Computed values

LiH (space group P63/mmc), (0001) surface; DFT (r2SCAN); surface energy 0.28 J/m²
Sr6La2Al4O15 (space group C2, no. 5), (001) facet; DFT (r2SCAN) (remark: perhaps lowered by a distortion); surface energy 1.11 J/m²
Cd4SbP3 (space group Pc, no. 7), (001) facet; r²SCAN+rVV10; surface energy 0.68 J/m²
BeAlAsTe (space group P63mc, no. 186), (11-21) facet; DFT (r2SCAN) (remark: may be polar); surface energy 0.80 J/m²
MgAl2SiP4 (space group Pmn21), (210) surface; r²SCAN+rVV10; surface energy 0.98 J/m²
HgSnS (space group P21/m, no. 11), (20-1) facet; r²SCAN+rVV10; surface energy 0.27 J/m²
Hg2SnSe4 (space group I-4, no. 82), (101) facet; r²SCAN+rVV10 (remark: may be polar); surface energy 0.48 J/m²
Tl4SiS4 (space group Cc, no. 9), (10-1) facet; DFT (r2SCAN); surface energy 0.12 J/m²
LaSbTe3 (space group R3m, no. 160), (0001) facet; r²SCAN+rVV10; surface energy 0.17 J/m²
LaAlN2 (space group Pna21, no. 33), (110) facet; DFT (r2SCAN); surface energy 1.11 J/m²
Pt2B (space group P63/mmc, no. 194), (20-21) facet; DFT (r2SCAN); surface energy 1.26 J/m²
Li13Mg3Pd5Ge5Te3 (space group R3m, no. 160), (0001) facet; DFT-PBEsol; surface energy 0.30 J/m²
BaZnSbP (space group P4/nmm, no. 129), (102) facet; r²SCAN+rVV10; surface energy 0.59 J/m²
NaMgScTeSe2 (space group R3m, no. 160), (0001) facet; DFT (r2SCAN); surface energy 0.49 J/m²
CaTb3Sc4Te8 (space group R-3m), (12-32) surface; DFT (r2SCAN); surface energy 0.61 J/m²
Cd3ZnSn4As8 (space group P-4), (100) surface; r²SCAN+rVV10; surface energy 0.75 J/m²
Mg4Se3S (space group R-3m, no. 166), (01-15) facet; r²SCAN+rVV10; surface energy 0.67 J/m²
Sn2TeSe (space group P21/c, no. 14), (12-1) facet; r²SCAN+rVV10; surface energy 0.31 J/m²
chalcopyrite magnesium germanium phosphide, (001) facet; DFT (r2SCAN); surface energy 0.96 J/m²
RbPbNb3WO12 (space group R3m, no. 160), (10-11) facet, alternative slab cut; DFT (r2SCAN); surface energy 0.89 J/m²
tetragonal YOF (space group P4/nmm), (201) surface; DFT (r2SCAN); surface energy 0.97 J/m²
Cs5CuNi2Al2O10 (space group P1, no. 1), (011) facet; DFT (r2SCAN) (remark: may be polar); surface energy 0.32 J/m²
Ac2InGe2 (space group P4/mbm, no. 127), (211) facet; DFT-PBEsol; surface energy 0.86 J/m²
LaZn10Al (space group I41/amd), (312) surface; DFT (r2SCAN); surface energy 1.09 J/m²
PbBiTeI3 (space group P-4m2, no. 115), (111) facet; r²SCAN+rVV10; surface energy 0.25 J/m²
Na2LiMg2In3 (space group P-4m2, no. 115), (001) facet; DFT (r2SCAN); surface energy 0.50 J/m²
PdCdAs (space group F-43m, no. 216), (111) facet; DFT (r2SCAN); surface energy 0.76 J/m²
ScGa3S6 (space group P31, no. 144), (2-1-11) facet; DFT (r2SCAN) (remark: perhaps lowered by a distortion); surface energy 0.51 J/m²
Cu2GaO4 (space group R-3m), (11-20) surface; DFT (r2SCAN); surface energy 0.61 J/m²
HgGe5Si2SbAs (space group P3m1), (0001) surface; DFT (r2SCAN); surface energy 0.04 J/m²
In3AsSe3 (space group Cm), (10-1) surface; r²SCAN+rVV10; surface energy 0.60 J/m²
CsTa(BO3)2 (space group R-3m, no. 166), (0001) facet; DFT (r2SCAN); surface energy 0.30 J/m²